| compound | space group | functional | remark | magnetization M [Bohr magnetons per atom] |
|---|---|---|---|---|
| ErO₂Rb | R3̄m | r2SCAN0 | 4f moments left out | 0.0 |
| Mo3FeNi2C | Fd-3m | r²SCAN | - | 0.5 |
| Ba₇Cu₈K₈O₁₅ | Pm | r2SCAN+U | - | 0.0 |
| ordered PtSe₁.₅S₀.₅ | P3̄m1 | HSE06+D3 | - | 0.0 |
| BeSiV | P6₃/mmc | r²SCAN | - | 0.4 |
| B2 MgTl | Pm-3m | r²SCAN | - | 0.0 |
| C₂Re₂Sc | R3̄m | r²SCAN | - | 0.0 |
| SbTe₄ | P2₁/m | rev-vdW-DF2 | - | 0.0 |
| C₃HfNNb₃ | P4/mmm | r²SCAN | - | 0.0 |
| As₄BeGa₂Sn | I4̄ | r²SCAN | - | 0.0 |
| O₉Ta₂V₄ | Pbcn | r2SCAN+U | - | 0.0 |
| CaIr4Sn2Sb10 | P1 | r²SCAN | - | 0.0 |
| Ga₂Te₅Zn₄ | I4₁/amd | r2SCAN+rVV10 | - | 0.0 |
| TmGaAl | P-6m2 | r²SCAN | 4f moments left out | 0.0 |
| ordered Ge₀.₁Si₀.₉C | Pmm2 | r²SCAN | - | 0.0 |
| CaO₁₁V₄ | C2/m | r²SCAN | - | 0.0 |